According to DFT-r2SCAN, a Ga atom (bonded to 4 O; 3.79 Å from the defect) at interstitial H (charge -1; as H on metal; nearest metals In at 1.8 Å, In at 3.0 Å, Ga at 3.1 Å, Ga at 3.2 Å and Ga at 3.2 Å) in amorphous In-Ga-Zn oxide (In:Ga:Zn = 1:4:1) (remark: such values missed their lab check; a learned potential made the glass; usually not the lowest form at this charge; includes a lasting rearrangement of the glass; the sign means little, as η is near 1) has a ⁷¹Ga C_Q of 19.3 MHz and a η (EFG) of 1. According to HSE06 on r²SCAN geometries, a Ga atom (bonded to 4 O; 3.51 Å from the defect) at an O vacancy (charge 0; the missing O was bonded to 2 Ga and 1 Zn; nearest metals Ga at 1.4 Å, Ga at 1.7 Å, Zn at 2.3 Å, Ga at 3.1 Å and Ga at 3.1 Å) in amorphous Ga-Zn-O with Ga:Zn = 2:1 (remark: such values missed their lab check; a learned potential made the glass) has a ⁷¹Ga C_Q of 16.9 MHz. At the r²SCAN with semicore states level, a Ga atom (bonded to 6 O at 1.88 to 2.24 Å) in amorphous In-Ga-O with In:Ga = 1:5 (defect-free quenched configuration #8) (remark: such values missed their lab check; a learned potential made the glass) shows a ⁷¹Ga C_Q of -24.3 MHz. According to DFT-r2SCAN, a Ga atom (bonded to 4 O; 3.58 Å from the defect) at an O vacancy (charge +2; the missing O was bonded to 1 In and 2 Ga; nearest metals Ga at 1.8 Å, In at 2.1 Å, Ga at 2.6 Å, Ga at 3.2 Å and In at 3.3 Å) in amorphous In-Ga oxide (In:Ga = 1:2) (remark: such values missed their lab check; a learned potential made the glass; includes a lasting rearrangement of the glass) has a ⁷¹Ga C_Q of 17.1 MHz and a η (EFG) of 0.47.